formula & symmetry & system & theory & remark & result \\
\hline
CrRhIr & I4mm & - & r²SCAN & - & shortest Cr–Ir bond length 2.65 Å; shortest Cr–Rh bond length 2.67 Å \\
ScAu3Al2 & P63/mmc & - & r²SCAN & - & Sc 3d orbital occupancy per atom 1.9; occupied Sc 3d band centre relative to E$_F$ -2.37 eV; Au 5d orbital occupancy per atom 9.6; occupied Au 5d band centre relative to E$_F$ -5.72 eV; Al 3p orbital occupancy per atom 2.5; occupied Al 3p band centre relative to E$_F$ -4.21 eV \\
monoclinic TaPd$_4$Cu & C2/m & - & r²SCAN & - & ħω_p (intraband, unscreened) 4.15 eV; smallest eigenvalue of the unscreened plasma frequency tensor 3.93 eV; solar absorptance α$_s$ (opaque) 43 %; T$_{lum}$ (film thickness 10 nm) 17 %; spectral width of the indefinite-permittivity range 0.00 eV; mean imaginary dielectric constant ε₂ due to interband transitions at wavelengths of 800 to 2500 nm 31 \\
monoclinic La$_6$Ru$_3$Ag & P2$_1$/m & - & r²SCAN & - & La 5d orbital occupancy per atom 2.1; occupied La 5d band centre relative to E$_F$ -1.79 eV; La 4f orbital occupancy per atom 0.2; occupied La 4f band centre relative to E$_F$ -1.68 eV; Ru 4d orbital occupancy per atom 7.4; occupied Ru 4d band centre relative to E$_F$ -1.91 eV \\
rhombohedral Y$_8$P$_3$Te$_3$S & R-3m & - & r2SCAN+rVV10 & - & mean Y Bader volume 18.6 Å³; mean P Bader volume 32.3 Å³; mean Te Bader volume 40.3 Å³; mean S Bader volume 28.4 Å³ \\
ZnInMoF6 & P312 & - & r2SCAN+U & - & μ$_{0M}$ 0.23 T \\
AcSeS & P21/c & - & r2SCAN+rVV10 & - & mean Bader charge on actinium atoms 2.04 e; mean Bader charge on selenium atoms -0.66 e; mean Bader charge on sulfur atoms -1.38 e \\
trigonal Hf$_2$CBrCl & P3m1 & - & HSE & - & theoretical energy gap including spin-orbit interaction 0.00 eV \\
CsLaZnSe3 & Cmcm & - & r2SCAN+rVV10 & - & Cs 5p orbital occupancy per atom 6.0; occupied Cs 5p band center relative to the valence band maximum -7.62 eV; La 5d orbital occupancy per atom 1.8; La 4f orbital occupancy per atom 0.2; occupied La 4f band center relative to the valence band maximum -0.72 eV; Zn 3d orbital occupancy per atom 10 \\
LiIrGa2 & Fm-3m & 193Ir Mössbauer spectrum & r²SCAN & - & isomer shift (IS) at the Ir site relative to Ir metal 0.40 mm/s; quadrupole splitting ΔE$_Q$ of Ir 0.00 mm/s \\
tetragonal Mg$_2$PtAu$_4$ & I4/mmm & - & HSE & - & theoretical band gap 0.00 eV \\
tetragonal C$_{16}$H$_{16}$BLiO$_{20}$ & I-4 & - & r2SCAN+rVV10 & - & ratio of bulk to shear moduli (K/G) 1.70; longitudinal sound velocity 3.56 km/s; transverse sound velocity 2.04 km/s; Debye sound velocity v$_D$ 2.27 km/s; Debye temperature T$_D$ 315 K; glass limit of κ$_{lat}$ 0.92 W m-1 K-1 \\
orthorhombic Zr$_4$Ni$_3$Rh & Pmm2 & - & r²SCAN & - & reflectance at 450 nm 50 %; reflectance at 550 nm 54 %; reflectance at 633 nm 56 %; reflectance at 650 nm 57 % \\
tetragonal Zr$_3$Zn$_2$Al & P4/mmm & - & r²SCAN & - & imaginary dielectric function ε$_2$ (interband only) at 3 eV 15; imaginary dielectric function ε$_2$ (interband only) at 5 eV 8.9 \\
tetragonal Ba$_5$Bi$_2$OS & P4/mmm & - & r2SCAN+rVV10 & - & mean Bader charge on barium atoms 1.33 e; mean Bader charge on bismuth atoms -1.84 e; mean Bader charge on oxygen atoms -1.48 e; mean Bader charge on sulfur atoms -1.52 e \\
tetragonal ScFeNiP$_2$ & I-4m2 & - & r²SCAN & - & shear modulus 93.6 GPa; tensile modulus 235 GPa; Poisson's ratio 0.25; D$_{calc}$ 5.67 g/cc; B 159 GPa; A^U 0.05 \\
monoclinic cobaltous iodate (Co(IO$_3$)$_2$) & P2$_1$ & - & r²SCAN & - & magnetic moment per atom 0.33 Bohr magnetons per atom \\
trigonal BaCu$_2$GeS$_4$ & P3$_1$21 & - & r²SCAN & - & Ba 5p orbital occupancy per atom 6.0; occupied Ba 5p band center relative to the valence band maximum -12.68 eV; Cu 3d orbital occupancy per atom 9.8; occupied Cu 3d band center relative to the valence band maximum -1.71 eV; Ge 4s orbital occupancy per atom 1.2; occupied Ge 4s band center relative to the valence band maximum -10.72 eV \\
tetragonal TiMnAl$_2$ & P4/mmm & - & r²SCAN & - & elastic stiffness constant C$_{11}$ 193 GPa; elastic stiffness constant C$_{12}$ 40.4 GPa; elastic stiffness constant C$_{13}$ 79.1 GPa; elastic stiffness constant C$_{33}$ 121 GPa; elastic stiffness constant C$_{44}$ 122 GPa; elastic stiffness constant C$_{66}$ 65.1 GPa \\
Ta2O5 & C2 & - & r²SCAN & - & Ta 5d orbital occupancy per atom 2.3; occupied Ta 5d band center relative to the valence band maximum -4.15 eV; O 2p orbital occupancy per atom 4.8; occupied O 2p band center relative to the valence band maximum -3.00 eV \\
K2MgSnSe4 & I-42m & - & r2SCAN+rVV10 & - & bulk elastic modulus 26 GPa \\
tetragonal InGa$_2$Sn$_2$ & P4/mbm & - & r²SCAN & - & In 5s orbital occupancy per atom 1.5; occupied In 5s band centre relative to E$_F$ -4.21 eV; In 5p orbital occupancy per atom 1.5; occupied In 5p band centre relative to E$_F$ -3.56 eV; Ga 4s orbital occupancy per atom 1.4; occupied Ga 4s band centre relative to E$_F$ -5.39 eV \\
hexagonal Ba$_4$Zn$_3$F$_{14}$ & P-62m & - & HSE & - & theoretical band gap 7.42 eV \\
NaPm(SO4)2 & P21/m & - & r²SCAN & - & formation energy from the elements -2.23 eV per atom \\
CsPb2MnBr8 & P-1 & - & r2SCAN+U+rVV10 & - & manganese site moment 4.15 μB \\
orthorhombic YCu$_4$Al & Cmmm & - & r²SCAN & - & imaginary dielectric function ε$_2$ (interband only) at 3 eV 7.2; imaginary dielectric function ε$_2$ (interband only) at 5 eV 7.8 \\
tetragonal BaPd$_2$SnSb & P4/nmm & - & r²SCAN & - & ħω_p (intraband, unscreened) 4.19 eV; smallest eigenvalue of the unscreened plasma frequency tensor 2.32 eV; energy of the lowest plasmon mode 11.44 eV; Q$_{LSP}$ (−ε′/ε″) at 633 nm 0.53; solar absorptance α$_s$ (opaque) 42 %; T$_{lum}$ (film thickness 10 nm) 44 % \\
monoclinic Sr$_3$In$_2$Ga$_2$ & C2/m & - & r²SCAN & - & average volume per atom 31.1 Å³ per atom \\
monoclinic Sr$_3$FeTa$_2$O$_9$ & C2/m & - & r2SCAN+U & - & n-type DOS effective mass 0.80 m₀; effective conduction band density of states (300 K) 1.8e+19 cm^-3; spacing of the two lowest conduction bands in the spin channel of the CBM 0.08 eV; effective mass of a hole (m*$_h$) 7.0 m₀; hole density-of-states effective mass 9.8 m₀; effective density of states in the valence band at 300 K 7.7e+20 cm^-3 \\
orthorhombic Ta$_5$NbMo$_6$ & Immm & - & r²SCAN & - & Drude plasma frequency 7.60 eV; Fermi velocity v$_F$ (rms) 8.19 ×10⁵ m/s; λ × ρ$_0$ 7.34 ×10⁻¹⁶ Ω m²; minimum plasma energy ħω_p 7.15 eV; maximum Drude plasma frequency 7.95 eV; ρ$_{0λ}$ along the best axis 6.71 ×10⁻¹⁶ Ω m² \\
cubic InCu$_{2}$Er & Fm$\bar{3}$m & - & r²SCAN & - & small-sphere absorption in water over the 400–700 nm range 17 μm²/μm³; small-sphere absorption in water over the 700–1350 nm range 6.5 μm²/μm³ \\
trigonal Hf$_{10}$Ga$_6$N & P-31m & - & r²SCAN & metallic, and in good metals electrons carry most of the heat & ratio of bulk to shear moduli (K/G) 1.83; longitudinal sound velocity 4.47 km/s; transverse sound velocity 2.52 km/s; Debye sound velocity v$_D$ 2.80 km/s; Debye temperature T$_D$ 317 K; glass limit of κ$_{lat}$ 0.77 W m-1 K-1 \\